Calculated properties

At the DFT-r2SCAN level, the (110) surface of Mn4FePtNi4 (P4mm) (8.2 Å film) shows an electronic density of states near the Fermi level (within about 0.2 eV) of 0.604 states/eV per atom, a degree of spin polarisation around E$_{F}$ of -42.52 % and a max. atomic spin moment m$_{s}$ of 4.045 μB. According to DFT-PBEsol, a (11$\bar{2}$0) slab of TiIrGe (No. 187) (10.6 Å film) has an electronic density of states near the Fermi level (within about 0.2 eV) of 0.932 states/eV per atom. At the rVV10 level, AgCuS$_{6}$ (No. 12) shows an electronic density of states near the Fermi level (within about 0.2 eV) of 0.357 states/eV per atom. At the DFT-HSE06 level, the (010) surface of Ta5Mo3 (C2/m) (6.4 Å film) shows an electronic density of states near the Fermi level (within about 0.2 eV) of 0.730 states/eV per atom. At the r²SCAN-L level, Mg$_{6}$Ir$_{2}$Ag (No. 164) shows an electronic density of states near the Fermi level (within about 0.2 eV) of 0.432 states/eV per atom. At the optB88-vdW level, VW2Si6 (I4/mmm) shows an electronic density of states near the Fermi level (within about 0.2 eV) of 0.272 states/eV per atom. At the DFT-r2SCAN level, a (10$\bar{1}$0) slab of Sc$_{6}$AgTe$_{2}$ (No. 189) (13.5 Å film) shows an electronic density of states near the Fermi level (within about 0.2 eV) of 1.198 states/eV per atom. According to DFT-HSE06, LaCoGe$_{3}$ (No. 107) has an electronic density of states near the Fermi level (within about 0.2 eV) of 0.277 states/eV per atom. At the DFT-PBEsol level, a (110) slab of Rh$_{3}$Cu$_{7}$ (No. 12) (14.1 Å film) shows an electronic density of states near the Fermi level (within about 0.2 eV) of 1.029 states/eV per atom. According to OFR2, FeCo$_{4}$Ni$_{4}$ (No. 139) has an electronic density of states near the Fermi level (within about 0.2 eV) of 1.013 states/eV per atom, a degree of spin polarisation around E$_{F}$ of -68.91 % and a max. atomic spin moment m$_{s}$ of 2.740 μB. At the HISS level, a (100) slab of LaCoNiAs$_{2}$ (No. 119) (6.1 Å film) shows an electronic density of states near the Fermi level (within about 0.2 eV) of 0.226 states/eV per atom, a degree of spin polarisation around E$_{F}$ of 18.62 % and a max. atomic spin moment m$_{s}$ of 1.810 μB. At the DFT-PBEsol level, a (100) slab of LaMnRuP$_{2}$ (No. 119) (4.0 Å film) shows an electronic density of states near the Fermi level (within about 0.2 eV) of 0.576 states/eV per atom, a degree of spin polarisation around E$_{F}$ of -20.32 % and a max. atomic spin moment m$_{s}$ of 1.958 μB. At the DFT-PBEsol level, the (100) surface of Hf2Te (C2/m) (7.5 Å film) shows an electronic density of states near the Fermi level (within about 0.2 eV) of 0.902 states/eV per atom. According to DFT (LDA), ScNi$_{5}$Al$_{4}$ (No. 123) has an electronic density of states near the Fermi level (within about 0.2 eV) of 0.496 states/eV per atom. At the DFT-r2SCAN level, a (010) slab of Mo$_{2}$Co$_{3}$Si$_{4}$ (No. 44) (5.8 Å film) shows an electronic density of states near the Fermi level (within about 0.2 eV) of 0.623 states/eV per atom. At the BEEF-vdW level, the (001) surface of Ta2RuPt (C2/m) (9.7 Å film) shows an electronic density of states near the Fermi level (within about 0.2 eV) of 0.797 states/eV per atom.